Crystal	System	Functional	(001) out-of-plane strain [%]
cassiterite (stannic oxide)	-2% isotropic strain within the (001) plane	PBEsol	1.546